DFT results

BaHg2As2O8 (C2/m) was studied in r2SCAN, where its bulk elastic modulus equals 44 GPa. ScCuS2 (P3m1) was studied in r2SCAN, where its bulk elastic modulus equals 91 GPa.